Q: What does PBEsol, Reuss's bound at 300 K give for fluorite-type NbH2 [Fm-3m]?
A: The PBEsol-calculated K_Reuss at room temperature is 175 GPa.